First-principles data

With DFT (r2SCAN), we obtain for a free-standing (111) slab, 1.24 nm thick, of TiSi2 (#70) (with a the shortest axis and c the longest, 20 atomic layers, both faces Si-terminated and cut 0.28 Å above the next Si layer, 300 K, current along [1-10], by projection on atomic spheres) (remark: partly reconstructed from the ideal cut) a proportion of the total ballistic conductance G_bal in atomic plane 7 from the top (a plane of silicon) of 1.1 %, a proportion of the total ballistic conductance G_bal in atomic plane 8 from the top (a plane of silicon) of 1.2 %, a proportion of the total ballistic conductance G_bal in atomic plane 9 from the top (a plane of silicon) of 1.1 % and a proportion of the total ballistic conductance G_bal in atomic plane 10 from the top (a plane of titanium) of 10.7 %. Calculations on SiFI on Co/Si-terminated CoSi(100) with rev-vdW-DF2 (remark: this method missed its lab check) yield a ΔE_form (ref. HF(g), SiH4(g), HI(g), H2(g)) of -3.35 eV. Calculations on Zr substituting for Si at the (111) coherent twin boundary in Si (#227) (charge 0) with r²SCAN (VASP) (remark: not checked against measurements; a lower structure may be missing) yield an E_seg at the site nearest the fault plane, negative for binding of 0.049 eV, a segregation energy at the lowest-energy site near the fault (negative = bound) of -0.528 eV and a change in fault energy per 1% of sites, estimated for a dilute random solid solution of -10.5 mJ/m². Calculations on an O atom (bonded to 2 Ga and 1 Zn at 1.83 to 1.93 Å) in amorphous InGaZnO4 of low density (5.53 g/cm³) (defect-free, quenched sample 3) with r²SCAN with semicore states (remark: such values missed their lab check; a learned potential made the glass) yield a ¹⁷O quadrupolar coupling constant C_Q of 4.80 MHz.